DFT results

Q: What does hybrid DFT (HSE06) give for CaB₂O₄ (calcium metaborate) [C2/c, no. 15]?
A: The calculated smallest valence-to-conduction band separation at the same k-point is 7.33 eV.

Task: estimate the hybrid DFT (HSE06) result for the cesium titanium fluoride CsTi₂F₇ [P4/mmm, no. 123].
Answer: calculated smallest valence-to-conduction band separation at the same k-point 1.33 eV